Calculated properties

## monoclinic HfO2 (P21/c), interstitial Ag, net spin 0 μB at charge +3 and 1 μB at charge +2
r2SCAN results
generalized coordinate change ΔQ, charge states +3/+2: 2.02 amu^½ Å
largest atom displacement on changing charge state, +3/+2: 0.12 angstrom

## BCl2 on B-precovered Ru(0001) (23.6 B/nm²), slab area 1.02 × 10⁻¹⁴ cm² per cell
r²SCAN+rVV10//rev-vdW-DF2 results
remark: the same calculation in rev-vdW-DF2 missed its lab check on clean surfaces; the layer has a lower arrangement that the search missed; the search may have missed a lower arrangement of the layer
formation energy taking HCl(g), BH3(g) and H2(g) as reference states: -3.08 eV